NiPb [No. 129], (0 0 1) facet
functional: r2SCAN
surface energy γ: 0.2 J/m^2

OsPd11Au4Sn16 [No. 12]
functional: r2SCAN
density: 10.17 g/cm^3
ΔE vs. competing phases: 36 meV atom⁻¹
atomisation energy per atom: 4.07 eV/atom
D(E_F): 0.38 per eV per atom

YHfF7 [No. 4], Ag interstitial defect (Ag_i)
functional: r2SCAN
remark: in a cell of 18 atoms
interstitial silver binding energy: -3.00 eV
effective volume of one added silver atom: 0.9 Å^3

ε-Bi2O3 [No. 56], ion: Cu, by: interstitial, directions: 1
functional: a search for hops corrected in HSE06 (with a learned potential, which alone relaxed some or all structures)
remark: here with no correction for the supercell's size
copper interstitial migration energy along the most favorable pathway (HSE06): 0.44 eV

Ta3Nb2O11F2 [No. 38]
functional: r2SCAN+D4
atomic volume: 13 Å³/atom

NiIrSb2 [No. 58], (1 2 0) facet, spin-restricted
functional: r2SCAN+rVV10
surface energy γ: 1.5 J/m^2

Ti7TcO16 [No. 15]
functional: r2SCAN
maximum local magnetic moment: 1.62 μ_B
magnetic polarization J: 0.00 T
FM stabilisation energy against the most favourable competing order: -6 meV per magnetic atom

Zn2ScTi2TaO10 [No. 57], (1 2 0) facet
functional: r2SCAN
surface energy γ: 0.9 J/m^2

YCuTe2 [P3m1], (11-20) surface
functional: r2SCAN+rVV10
surface energy γ: 0.7 J/m^2

Y3AsSe3 [No. 214]
functional: r2SCAN
magnetic moment: 0.0 μ_B/atom

Sr2CaCd2As2Se2 [R-3m]
functional: r2SCAN
ε_elec from r2SCAN: 7.46

LaTiSbO6 [P2/m]
functional: r2SCAN
computed direct band gap: 3.71 eV

Ga7AlO12 [No. 148], H interstitial defect (H_i)
functional: the study of a defect in DD-RSH-CAM (with r2SCAN+rVV10's lattice and size correction)
depth of the hydrogen interstitial donor level below the conduction band edge, from DD-RSH-CAM: 0.36 eV
DD-RSH-CAM acceptor transition level of the defect relative to the valence band maximum: 6.03 eV
distance of the deepest charge transition level from the closer band edge, calculated with DD-RSH-CAM: 0.36 eV
DD-RSH-CAM formation energy of H_i⁺ at the VBM referenced to H2 gas: -3.12 eV

GaAl4N5 [No. 160], (10-11) facet
functional: r2SCAN+rVV10
remark: may be polar
surface energy γ: 3.2 J/m^2

Sn2GeO6 [No. 113]
functional: the study of doping limits (r2SCAN, against HSE06's band edges)
Fermi-level limit for hole doping, measured upward from the top of the valence band: 1.24 eV
n-type doping limit below the conduction band minimum: -1.98 eV

BaTe2O6 [No. 63]
functional: r2SCAN
magnetic moment: 0.0 μ_B/atom